ZrSnS2Se2 in P3m1, No. 156, +2.4% biaxial strain in the (0001) plane, other dimensions held; rev-vdW-DF2; electron effective mass: 0.46 electron masses